| Crystal | Symmetry | Method | Volume [Å³/atom] |
|---|---|---|---|
| TiIrSi2 | P2_1/m, #11 | PET-OMat-S (machine-learned potential) | 14.4 |